[HSEsol] HfZrPdS6 (hafnium zirconium palladium sulfide) (space group P1): calculated Eg = 1.47 eV
[PET-OMat-S (machine-learned potential)] Fe-Ni-Al compound Fe2NiAl3 (space group P4/mmm): enthalpy of formation = -0.45 eV per atom
[HSE12s] Rh5MgAl4 (space group P4/mmm): calculated Eg = 0.00 eV
[DFT-HSE06] CsUAuTe3 (space group Cmcm) (remark: doubtful): calculated Eg = 1.10 eV
[PET-OMAD-S (machine-learned potential)] K2InScI6 (potassium indium scandium iodide) (space group R3): enthalpy of formation = -1.29 eV per atom
[DFT-r2SCAN] Ca3Ga2O6 (space group I4/mmm), +2% uniaxial strain along [100], other dimensions held: median optical excitation energy = 8.904 eV, strain energy = 2.656 meV/atom, uniaxial stress σ (positive in tension) = 3.817 GPa
[r²SCAN+rVV10] TiCl3 (titanium chloride), two-dimensional crystal: highest spin moment of any atom = 0.909 μ_B
[PET-MAD-S 1.6+D3(BJ) (machine-learned potential)] AgInTeS (space group I212121), -2% uniaxial strain along [100]: strain energy = 0.550 meV/atom, uniaxial stress σ (positive in tension) = -0.303 GPa
[rVV10] Ti-Mn-Fe-Pt compound TiMnFePt (space group F-43m): Poisson's ratio νH in the Hill approximation = 0.363, polycrystalline longitudinal sound velocity = 4.850 km s⁻¹, polycrystalline transverse sound velocity = 2.248 km s⁻¹, θD^el = 311.3 K
[PET-OMat-S (machine-learned potential)] Cd-Pd-Sn-Pb compound Cd4Pd6SnPb (space group C2/m) (remark: without LO-TO splitting): highest phonon wavenumber at q = 0 (without LO–TO splitting) = 160 1/cm
[DFT-HSE06] W-Cu-Ag-Ga compound W4CuAgGa2 (space group Pm), +1.5% isotropic strain within the (001) plane: calculated Eg = 0.00 eV
[SevenNet-l3i5 (machine-learned potential)] CuAgBiF8 (copper silver bismuth fluoride) (space group Cm), ε_[100] = -0.75%, uniaxial: strain energy = 0.055 meV/atom, uniaxial stress σ (positive in tension) = -0.141 GPa
[PET-OMat-S+D3(BJ) (machine-learned potential)] Cd2GeP4Sn (space group P1): cell volume per atom = 23.8 Å^3/atom
[DFT-HSE06] FeAl2B2 (iron aluminum boride) (space group P4/mbm): calculated Eg = 0.00 eV
[PBEsol+SOC] alpha-Co (space group P6_3/mmc), ε_[1-100] = -2.4%, uniaxial: magnetization M = 1.55 Bohr magnetons per atom [measured: unstrained Co (hcp, P63/mmc): saturation moment per atom 1.7 μB]
[DFT-r2SCAN] ZrNi2Si2 (zirconium nickel silicide) (space group I4/mmm), (100) in-plane biaxial strain of +2%, no out-of-plane cell relaxation: mean distance to the closest neighbouring atom = 2.407 angstrom, minimum distance from Si to its nearest neighbors = 2.277 angstrom, maximum distance from Si to its first-shell neighbors = 2.374 angstrom